First-principles data

Within optB88-vdW//rev-vdW-DF2, the reaction Co(iPr-amd)2(g) + 4 SiH2Cl2(g) → CoSi2(s) + 2 SiHCl3(g) + 4 CH3CCH(g) + 2 CH3CN(g) + 8 H2(g) + N2(g) + 2 HCl(g) (iPr-amd: N,N'-diisopropylacetamidinate) (remark: this method missed its lab check, putting depositions too far uphill) is found to have an electronic reaction energy of 12.46 eV, a reaction free energy with each gas at 1 bar (200 °C) of 0.86 eV, a reaction free energy with each gas at 1 bar (300 °C) of -1.14 eV and a reaction free energy with each gas at 1 bar (400 °C) of -3.14 eV. the deposition of MoSi₂(s) from MoBr₄(g) and 6 Si₂Cl₆(g), releasing 4 SiBrCl₃(g) and 6 SiCl₄(g) was studied in rev-vdW-DF2 (remark: this method missed its lab check, putting depositions too far uphill), where its electronic reaction energy equals -3.88 eV, its reaction free energy with each gas at 1 bar (200 °C) equals -5.47 eV, its reaction free energy with each gas at 1 bar (300 °C) equals -5.75 eV and its reaction free energy with each gas at 1 bar (400 °C) equals -6.03 eV. Within optB88-vdW//rev-vdW-DF2, the reaction Ru(Me-amd)2(CO)2(g) + Al(C2H5)3(g) → RuAl(s) + 5 C2H4(g) + 4 HCN(g) + 2 CO(g) + 9/2 H2(g) (Me-amd: N,N'-dimethylacetamidinate) (remark: this method missed its lab check, putting depositions too far uphill) is found to have an electronic reaction energy of 11.05 eV, a reaction free energy with each gas at 1 bar (200 °C) of 0.40 eV, a reaction free energy with each gas at 1 bar (300 °C) of -1.47 eV and a reaction free energy with each gas at 1 bar (400 °C) of -3.34 eV. Within optB88-vdW//rev-vdW-DF2, the reaction W(CH3)6(g) + 3 H2(g) → W(s) + 6 CH4(g) (remark: this method missed its lab check, putting depositions too far uphill) is found to have an electronic reaction energy of -7.00 eV, a reaction free energy with each gas at 1 bar (200 °C) of -7.85 eV, a reaction free energy with each gas at 1 bar (300 °C) of -8.10 eV and a reaction free energy with each gas at 1 bar (400 °C) of -8.34 eV. Within r2SCAN+rVV10//rev-vdW-DF2, the net process consuming one RhF₆(g) and 3/2 Al(CH₃)₃(g) and producing 3/4 Al(CH₃)₂F(g), 3/4 AlF₃(g) and 3 CH₃F(g) per atom of solid Rh deposited (remark: this method missed its lab check, putting depositions too far uphill) is found to have an electronic reaction energy of -9.81 eV, a reaction free energy with each gas at 1 bar (200 °C) of -10.91 eV, a reaction free energy with each gas at 1 bar (300 °C) of -11.15 eV and a reaction free energy with each gas at 1 bar (400 °C) of -11.39 eV. Within RPBE//rev-vdW-DF2, the reaction TiCpCl3(g) + 7/2 SiH2Cl2(g) → TiSi2(s) + 3/2 SiCl2(g) + 5/2 C2H2(g) + 7 HCl(g) (remark: this method missed its lab check, putting depositions too far uphill) is found to have an electronic reaction energy of 12.54 eV, a reaction free energy with each gas at 1 bar (200 °C) of 7.70 eV, a reaction free energy with each gas at 1 bar (300 °C) of 6.79 eV and a reaction free energy with each gas at 1 bar (400 °C) of 5.87 eV. the reaction Ni(CH2CHCH2)2(g) + 2 SiH3N(CH3)2(g) → NiSi2(s) + CH3CHCH2(g) + 2 HN(CH3)2(g) + CH2CCH2(g) + 2 H2(g) was studied in optB88-vdW//rev-vdW-DF2 (remark: this method missed its lab check, putting depositions too far uphill), where its electronic reaction energy equals -0.33 eV, its reaction free energy with each gas at 1 bar (200 °C) equals -2.19 eV, its reaction free energy with each gas at 1 bar (300 °C) equals -2.58 eV and its reaction free energy with each gas at 1 bar (400 °C) equals -2.96 eV. Within optB88-vdW//rev-vdW-DF2, the reaction NiCp2(g) + 5/16 (CH3)3CNH2(g) → Ni(s) + 35/16 CpH(g) + 5/16 HCN(g) (remark: this method missed its lab check, putting depositions too far uphill) is found to have an electronic reaction energy of 0.36 eV, a reaction free energy with each gas at 1 bar (200 °C) of -0.62 eV, a reaction free energy with each gas at 1 bar (300 °C) of -0.80 eV and a reaction free energy with each gas at 1 bar (400 °C) of -0.98 eV. the reaction Cu(hfac)(cod)(g) + 1/2 chd(g) → Cu(s) + Hhfac(g) + cod(g) + 1/2 C6H6(g) (Hhfac: hexafluoroacetylacetone (enol), chd: 1,3-cyclohexadiene, cod: 1,5-cyclooctadiene, hfac: hexafluoroacetylacetonate) was studied in rev-vdW-DF2 (remark: this method missed its lab check, putting depositions too far uphill), where its electronic reaction energy equals -0.11 eV, its reaction free energy with each gas at 1 bar (200 °C) equals -0.95 eV, its reaction free energy with each gas at 1 bar (300 °C) equals -1.12 eV and its reaction free energy with each gas at 1 bar (400 °C) equals -1.28 eV. Within optB88-vdW//rev-vdW-DF2, the reaction Pt(MeCp)(CH3)3(g) + 41/4 O2(g) → Pt(s) + 9 CO2(g) + 11/2 H2(g) + 5/2 H2O(g) (remark: this method missed its lab check, putting depositions too far uphill) is found to have an electronic reaction energy of -41.79 eV, a reaction free energy with each gas at 1 bar (200 °C) of -45.35 eV, a reaction free energy with each gas at 1 bar (300 °C) of -45.95 eV and a reaction free energy with each gas at 1 bar (400 °C) of -46.57 eV. Within RPBE//rev-vdW-DF2, 5 MoO₂Cl₂ + 3 SiCl₄ + 21 H₂ → Mo₅Si₃ + 22 HCl + 10 H₂O (Mo₅Si₃ solid, all other species gaseous) (remark: this method missed its lab check, putting depositions too far uphill) is found to have an electronic reaction energy of 8.89 eV, a reaction free energy with each gas at 1 bar (200 °C) of 7.61 eV, a reaction free energy with each gas at 1 bar (300 °C) of 6.96 eV and a reaction free energy with each gas at 1 bar (400 °C) of 6.34 eV. the reaction 9 Cu(dmap)2(g) + 15 [AlH(CH3)2]2(g) → Cu9Al4(s) + 18 Al(dmap)(CH3)2(g) + 8 Al(CH3)3(g) + 15 H2(g) (dmap: 1-dimethylamino-2-propoxide) was studied in rev-vdW-DF2 (remark: this method missed its lab check, putting depositions too far uphill), where its electronic reaction energy equals -36.11 eV, its reaction free energy with each gas at 1 bar (200 °C) equals -46.55 eV, its reaction free energy with each gas at 1 bar (300 °C) equals -48.58 eV and its reaction free energy with each gas at 1 bar (400 °C) equals -50.64 eV. TiCl₄(g) + 3 SiH₃CH₃(g) → TiSi(s) + 2 SiCl₂(g) + 3 H₂(g) + 3 CH₄(g) was studied in optB88-vdW//rev-vdW-DF2 (remark: this method missed its lab check, putting depositions too far uphill), where its electronic reaction energy equals 2.24 eV, its reaction free energy with each gas at 1 bar (200 °C) equals -0.01 eV, its reaction free energy with each gas at 1 bar (300 °C) equals -0.47 eV and its reaction free energy with each gas at 1 bar (400 °C) equals -0.92 eV. Within RPBE//rev-vdW-DF2, the reaction Hf(CH3)2Cp2(g) + 1/3 Si3H8(g) → HfSi(s) + 2 CpH(g) + 1/2 C2H4(g) + 1/3 H2(g) + CH4(g) (remark: this method missed its lab check, putting depositions too far uphill) is found to have an electronic reaction energy of -0.10 eV, a reaction free energy with each gas at 1 bar (200 °C) of -1.61 eV, a reaction free energy with each gas at 1 bar (300 °C) of -1.93 eV and a reaction free energy with each gas at 1 bar (400 °C) of -2.24 eV. the reaction Ru(hfac)2(CO)2(g) + 7/9 (CH3)3CNH2(g) → Ru(s) + 4 CF3CHO(g) + 13/9 CH3CCH(g) + 7/9 HCN(g) + 2 CO(g) (hfac: hexafluoroacetylacetonate) was studied in RPBE//rev-vdW-DF2 (remark: this method missed its lab check, putting depositions too far uphill), where its electronic reaction energy equals 7.06 eV, its reaction free energy with each gas at 1 bar (200 °C) equals 0.78 eV, its reaction free energy with each gas at 1 bar (300 °C) equals -0.40 eV and its reaction free energy with each gas at 1 bar (400 °C) equals -1.56 eV. Within rev-vdW-DF2, the conversion of 5 gaseous Ti(N(CH₃)₂)4 and 2 gaseous Si₂Cl₆ into solid Ti₅Si₄, 20 gaseous CH₃NCH₂, 4 gaseous H₂ and 12 gaseous HCl (remark: this method missed its lab check, putting depositions too far uphill) is found to have an electronic reaction energy of 34.58 eV, a reaction free energy with each gas at 1 bar (200 °C) of 11.44 eV, a reaction free energy with each gas at 1 bar (300 °C) of 7.32 eV and a reaction free energy with each gas at 1 bar (400 °C) of 3.20 eV.